First-principles data

Task: estimate the r²SCAN result for tetragonal EuGdV2O8 (space group I-4m2).
Answer: average volume per atom 13.8 A^3/atom

Q: What does r²SCAN give for hexagonal Mg2Ni3In (space group P6_3/mmc)?
A: The mean Mg Bader volume is 6.1 Å³, the mean Ni Bader volume is 18.7 Å³ and the mean In Bader volume is 21.1 Å³.

Q: What does r²SCAN give for orthorhombic PrSn2 (space group Cmmm)?
A: The shear modulus G is 30.5 GPa, the Young's modulus E is 77.4 GPa, the negative ratio of transverse to axial strain is 0.27, the mass density is 7.31 g cm⁻³, the incompressibility K is 52.5 GPa and the universal elastic anisotropy index is 0.91.

Task: estimate the r2SCAN+rVV10 result for triclinic C14H8Cl2FeN5S2 (space group P-1).
Answer: heat of formation -0.05 eV/atom

Q: What does r²SCAN give for La8Sn5Te (space group I-4)?
A: The free-carrier plasma frequency is 1.39 eV, the Fermi-surface rms average of v_F is 1.97 ×10⁵ m/s, the λ × ρ_0 is 54.0 ×10⁻¹⁶ Ω m², the smallest principal plasma frequency is 1.36 eV, the max. plasma freq. is 1.45 eV and the resistivity–mean free path product along the best axis is 49.9 ×10⁻¹⁶ Ω m².

Q: What does r2SCAN+rVV10 give for tetragonal Tl2PbBr2F2 (space group I4/mmm)?
A: The heat of formation is -1.58 eV/atom.

Task: estimate the r2SCAN+rVV10 result for tetragonal Fr2SbI5 (space group I4mm).
Answer: theoretical smallest valence-to-conduction band separation at the same k-point 2.44 eV, theoretical band-gap energy (incl. SOC) 2.03 eV and theoretical minimum direct band gap with spin-orbit coupling 2.23 eV

Q: What does r²SCAN give for TiAs2 (space group I4/mcm)?
A: The reflectance trough wavelength is 420 nm and the R_min at the reflectivity dip is 44 %.

Task: estimate the r2SCAN+U result for CuAu2F12 (space group C2/c).
Answer: average volume per atom 12.9 A^3/atom

Task: estimate the r²SCAN result for La12Cu5Bi (space group Immm).
Answer: DOS at E_F with SOC 0.91 per eV per atom

Task: estimate the r²SCAN result for monoclinic Co3Ni6Pt (space group P2_1/m).
Answer: Co-site μ_spin magnitude (incl. SOC) 2.09 Bohr magnetons, Ni-site μ_spin magnitude (incl. SOC) 0.82 Bohr magnetons, Pt-site μ_spin magnitude (incl. SOC) 0.37 Bohr magnetons and net spin magnetic moment including spin–orbit interaction 10.73 μB per formula unit

Q: What does r²SCAN give for Sc2NiIrGa4 (space group Amm2)?
A: The Sc 3d contribution to N(E_F) in states per eV per Sc atom is 0.79, the Ni 3d contribution to N(E_F) in states per eV per Ni atom is 0.42, the Ir 5d contribution to N(E_F) in states per eV per Ir atom is 0.40, the Ga 4s contribution to N(E_F) in states per eV per Ga atom is 0.032 and the Ga 4p contribution to N(E_F) in states per eV per Ga atom is 0.31.

Q: What does r²SCAN give for tetragonal Ti2MoP2 (space group P4/mbm)?
A: The mean Bader effective charge Q_B of Ti is 1.38 e, the mean Bader effective charge Q_B of Mo is 0.08 e and the mean Bader effective charge Q_B of P is -1.42 e.

Task: estimate the r2SCAN+rVV10 result for rhombohedral PbSeBr6 (space group R-3).
Answer: convex hull distance ΔE_hull 70 meV atom⁻¹, cohesive energy 2.26 eV/atom, mass density 5.11 g cm⁻³ and ΔE_f with SOC -0.388 eV/atom

Q: What does r2SCAN + SOC give for triclinic HgIn2Te2Se2 (space group P1)?
A: The electronic band gap at the r2SCAN+SOC level is 0.77 eV.

Q: What does r2SCAN+rVV10 shifted to the HSE06 gap give for K2YNpTe4 (space group P2/m)?
A: The long-wavelength refractive index is 2.49, the ε_inf is 6.20, the real part of the complex refractive index at 589 nm is 2.93, the Δn(λ → ∞) is 0.233, the birefringence Δn at 589 nm is 0.576 and the energy at which direct absorption first reaches 1 per micrometre is 2.04 eV.